When TiTaO4 (I41md) (ion: Li, by: interstitial, directions: 1) is calculated with a learned potential (on structures that it relaxed and DFT didn't), the MLIP migration barrier of interstitial Li along the lowest-energy path is 0.09 eV.